Calculated properties

tetragonal La₂LuSi₂ (P4/mbm, no. 127) by r2SCAN -> free-carrier plasma energy without interband screening 2.34 eV, lowest plasmon excitation energy 13.39 eV, solar-weighted absorptance of an optically thick sample 49 %, T_vis of a 10 nm film 25 %, hyperbolic spectral bandwidth Δ(ħω) 0.00 eV, average interband contribution to Im(ε) in the 800–2500 nm range 24
cubic Mg₃Ni₂Al (Fd3̄m, no. 227) by r2SCAN -> free-carrier plasma energy without interband screening 4.43 eV, lowest plasmon excitation energy 13.78 eV, quasi-static Q_LSPR (−ε_1/ε_2) at 633 nm 0.37, solar-weighted absorptance of an optically thick sample 35 %, T_vis of a 10 nm film 19 %, average interband contribution to Im(ε) in the 800–2500 nm range 29
cubic Mg₃Ti₂Al₁₈ (Fd3̄m, no. 227) by r2SCAN -> free-carrier plasma energy without interband screening 2.84 eV, lowest plasmon excitation energy 15.75 eV, quasi-static Q_LSPR (−ε_1/ε_2) at 633 nm 0.38, solar-weighted absorptance of an optically thick sample 28 %, T_vis of a 10 nm film 11 %, average interband contribution to Im(ε) in the 800–2500 nm range 85
USc2NbC4 (P2/m) by r2SCAN -> free-carrier plasma energy without interband screening 3.15 eV, minimum Drude plasma frequency over polarization directions 2.58 eV, lowest plasmon excitation energy 19.32 eV, solar-weighted absorptance of an optically thick sample 54 %, T_vis of a 10 nm film 25 %, hyperbolic spectral bandwidth Δ(ħω) 0.00 eV